{"formula": "Al2BAs3", "sg": "P3m1, No. 156", "xc": "mBJ", "theoretical widest gap near the Fermi level [eV]": 0.885, "theoretical gap between filled and empty levels [eV]": 0.885}